* Ag$_{7}$Al intermetallic [C2/m, no. 12], neutral Ag vacancy defect (v$_{\mathrm{Ag}}$) (next to 10 Ag and 2 Al), 32-atom host supercell, Ag-rich regime: BEEF-vdW (remark: doubtful: it includes the strain energy of another functional's geometry) defect formation energy 0.47 eV
* Sr$_{5}$Ag$_{2}$In intermetallic [Fmmm, no. 69], neutral Sr vacancy defect (v$_{\mathrm{Sr}}$) (4-fold site), 32-atom supercell, referenced to the pure elements: GGA-PBEsol defect formation energy 0.88 eV
* Sn2Ge3 [Cm], neutral Sn-on-Ge antisite (site 2 of 6), 30-atom cell, Sn-rich: GGA-PBEsol defect formation energy 0.23 eV
* Nb$_{2}$Pd$_{9}$Bi intermetallic [P4/mmm, no. 123], neutral Pd vacancy defect (v$_{\mathrm{Pd}}$) (site 4 of 4), 24-atom supercell, referenced to the pure elements: HSE (remark: doubtful: it includes the strain energy of another functional's geometry) defect formation energy 1.74 eV
* magnesium manganese telluride (MgMn$_{2}$Te$_{4}$) [I4$_{1}$/amd, no. 141], neutral Mn vacancy defect (v$_{\mathrm{Mn}}$), 28-atom supercell, referenced to the pure elements: PET-OMat-S (machine-learned potential) defect formation energy 1.35 eV
* Hf2NbC3 [P-3m1], neutral Hf vacancy, 24-atom cell, from the pure elements: r²SCAN defect formation energy 8.21 eV
* Mg$_{14}$NbCu intermetallic [P$\bar{6}$m2, no. 187], neutral Mg vacancy defect (v$_{\mathrm{Mg}}$) (next to 10 Mg and 2 Nb), 48-atom supercell, referenced to the pure elements: r²SCAN defect formation energy 1.65 eV
* cesium lithium bromide (Cs$_{3}$Li$_{2}$Br$_{5}$) [Imm2, no. 44], neutral Cs vacancy defect (v$_{\mathrm{Cs}}$) (site 2 of 2), 30-atom supercell, referenced to the pure elements: r²SCAN defect formation energy 5.11 eV